Calculated properties

HSE06 run on V_O near the a-Y2O3/a-SiO2 interface, 3.7 Å into the amorphous Y2O3 from interface 1, at a site bonded to 3 Y (remark: one site in one model; shallow levels aren't counted; a lower structure may be missing) finished: stable charge state at the VBM of amorphous Y2O3 = 2 e, most stable charge state when E_F lies at the CBM of a-Y2O3 = 0.00 e